Calculated properties

Task: estimate the PET-OMat-S+D3(BJ) (machine-learned potential) result for In substituting for Al in Ag2TlAlS4 [I-4] (1 in 4).
Answer: ΔE_sub 1.37 eV

Task: estimate the r2SCAN-L result for the Rh_Cr defect in MoSi2-type Cr2Al (1-in-18 replacement).
Answer: ΔE_sub -0.87 eV

Q: What does MACE-MPA-0 (machine-learned potential) give for Mo substituting for Nb in CrNbCN [R3m] (1 in 7)?
A: The ΔE_sub is 1.03 eV.

Task: estimate the GGA-PBEsol result for the Ag_Pd defect in La2CoPdC [P4/mmm] (1-in-6 replacement).
Answer: ΔE_sub 0.74 eV

Q: What does SevenNet-0 (machine-learned potential) give for Al substituting for Si in Nb4ZnSi [P4/mcc] (1 in 4)?
A: The ΔE_sub is 1.50 eV.

Task: estimate the GGA-PBEsol result for the In_Cu defect (site 2 of 3) in gamma-CuMoO4 (1-in-6 replacement) (remark: doubtful).
Answer: ΔE_sub -2.33 eV

Task: estimate the r2SCAN+rVV10 result for the Sb_Ag defect in 2H delafossite AgAlO2 (1-in-8 replacement).
Answer: ΔE_sub 0.01 eV

Task: estimate the r2SCAN+rVV10 result for Mn substituting for Ge in hexagonal GeSb4Te7 [P-3m1] (1 in 4).
Answer: ΔE_sub -0.98 eV